Task: estimate the r2SCAN result for breithauptite (NiSb) (space group P6₃/mmc, hexagonal).
Answer: electronic density of states near the Fermi level (within about 0.2 eV) 0.448 states/eV per atom and average Fermi velocity 7.332 10⁵ m/s

Q: What does PW91 give for InSn₄ (space group Ccce, orthorhombic)?
A: The electronic density of states near the Fermi level (within about 0.2 eV) is 0.523 states/eV per atom.

Task: estimate the LDA result for GeWSe₄ (space group P2/m, monoclinic).
Answer: electronic density of states near the Fermi level (within about 0.2 eV) 0.372 states/eV per atom

Q: What does optB88-vdW give for GaSe (space group Fm3̄m, cubic)?
A: The electronic density of states near the Fermi level (within about 0.2 eV) is 0.459 states/eV per atom.

Task: estimate the PBEsol result for Mn₂FeNi (space group P4/mmm, tetragonal) ((100) biaxial strain, ε = +1%) (remark: doubtful).
Answer: electronic density of states near the Fermi level (within about 0.2 eV) 1.394 states/eV per atom, average Fermi velocity 2.611 10⁵ m/s, E(ε) − E(0) 2.718 meV/atom and half-trace of the in-plane stress tensor (compression negative) 4.154 GPa

Q: What does vdW-DF-cx give for ReSSe (space group P3̄m1, trigonal)?
A: The electronic density of states near the Fermi level (within about 0.2 eV) is 0.647 states/eV per atom, the Hill shear modulus is 29.17 GPa, the Hill Young's modulus EH is 74.52 GPa, the single-crystal elastic constant C11 is 130.3 GPa, the single-crystal elastic constant C12 is 14.76 GPa and the single-crystal elastic constant C13 is 39.61 GPa.

Task: estimate the revPBE result for CdCuS₂ (space group R3m, rhombohedral).
Answer: electronic density of states near the Fermi level (within about 0.2 eV) 0.602 states/eV per atom and average Fermi velocity 3.593 10⁵ m/s

Q: What does rSCAN give for HfTaSi₄ (space group F222, orthorhombic)?
A: The electronic density of states near the Fermi level (within about 0.2 eV) is 0.206 states/eV per atom.

Task: estimate the PBEsol result for Co₂Cu (space group P3̄m1, trigonal) (+3% biaxial (0001) strain at constant perpendicular cell length).
Answer: electronic density of states near the Fermi level (within about 0.2 eV) 0.739 states/eV per atom, average Fermi velocity 3.722 10⁵ m/s, spin polarization near the Fermi level -55.60 %, highest spin moment of any atom 1.636 Bohr magnetons, E(ε) − E(0) 28.06 meV/atom and half-trace of the in-plane stress tensor (compression negative) 13.10 GPa

Task: estimate the PW91 result for TaVS₅ (space group I4mm, tetragonal) (under 0.5 GPa).
Answer: electronic density of states near the Fermi level (within about 0.2 eV) 0.592 states/eV per atom

Q: What does r2SCAN give for ZrTi2Nb2N5 (space group Imm2)?
A: The electronic density of states near the Fermi level (within about 0.2 eV) is 0.442 states/eV per atom.

Task: estimate the r2SCAN result for AgC₆ (space group P6/mmm, hexagonal) (lattice fixed to that of CuC₆).
Answer: electronic density of states near the Fermi level (within about 0.2 eV) 0.251 states/eV per atom

Q: What does PBEsol give for MoWN₂ (space group P6̄m2, hexagonal) (+2.4% biaxial (101̄0) strain at constant perpendicular cell length)?
A: The electronic density of states near the Fermi level (within about 0.2 eV) is 0.568 states/eV per atom and the half-trace of the in-plane stress tensor (compression negative) is 19.65 GPa.

Task: estimate the PW91 result for AuCuAl₄ (space group I422, tetragonal) (-1% strain applied along the [001] axis).
Answer: electronic density of states near the Fermi level (within about 0.2 eV) 0.329 states/eV per atom

Q: What does PBEsol give for RuO₂ (space group P4₂/mnm, tetragonal) (under 3 GPa)?
A: The electronic density of states near the Fermi level (within about 0.2 eV) is 0.553 states/eV per atom.

Q: What does rev-vdW-DF2 give for W₅Co₃Pt₂ (space group P4/mmm, tetragonal)?
A: The electronic density of states near the Fermi level (within about 0.2 eV) is 0.673 states/eV per atom.

Q: What does revPBE give for IrAgCdSn (space group P2₁, monoclinic) ((100) biaxial strain, ε = -0.8%)?
A: The electronic density of states near the Fermi level (within about 0.2 eV) is 0.251 states/eV per atom.

Task: estimate the r2SCAN result for In₃GaTe₃Se (space group Immm, orthorhombic) (+0.8% strain applied along the [100] axis).
Answer: electronic density of states near the Fermi level (within about 0.2 eV) 0.399 states/eV per atom and uniaxial stress (tension positive) 0.655 GPa

Q: What does optB88-vdW give for La₂IrAuSi₂ (space group Imm2, orthorhombic) (-3% strain applied along the [100] axis)?
A: The electronic density of states near the Fermi level (within about 0.2 eV) is 0.692 states/eV per atom.

Q: What does MS2 give for AgCu₅Sn₂ (space group Pm, monoclinic) ((001) biaxial strain, ε = +1%)?
A: The electronic density of states near the Fermi level (within about 0.2 eV) is 0.265 states/eV per atom.

Task: estimate the r2SCAN result for NbO₂ (space group R3m, rhombohedral) (under 8 GPa).
Answer: electronic density of states near the Fermi level (within about 0.2 eV) 0.738 states/eV per atom and average Fermi velocity 2.348 10⁵ m/s

Q: What does revPBE+D3(BJ) give for AuCuIn₂ (space group P3̄m1, trigonal)?
A: The electronic density of states near the Fermi level (within about 0.2 eV) is 0.424 states/eV per atom and the average Fermi velocity is 10.07 10⁵ m/s.

Task: estimate the r²SCAN+D3(BJ) result for VReSTe3 (space group P3m1) (at 4 GPa).
Answer: electronic density of states near the Fermi level (within about 0.2 eV) 0.850 states/eV per atom

Q: What does r2SCAN give for Pt (space group Fm-3m)?
A: The electronic density of states near the Fermi level (within about 0.2 eV) is 1.753 states/eV per atom, the average Fermi velocity is 4.270 10⁵ m/s, the Hill shear modulus is 53.22 GPa, the Hill Young's modulus EH is 149.9 GPa, the single-crystal elastic constant C11 is 331.4 GPa and the single-crystal elastic constant C12 is 243.4 GPa.
Measurements on it find a shear modulus of 63.7 GPa (fcc), a Young's modulus of 167 GPa (293 K), a C11 of 346.7 GPa (cubic, single crystal) and a C12 of 250.7 GPa (cubic, single crystal).